PBE0 run on tetragonal TiO2 (titanium oxide) [P42/nmc] finished: calculated band gap = 4.72 eV; vs lab value: TiO2 (phase not stated): band gap 3.2 eV
r2SCAN meta-GGA run on trigonal Ag6Ti2CrF18 (silver titanium chromium fluoride) [P-3m1] finished: maximum site-projected spin moment = 2.790 Bohr magnetons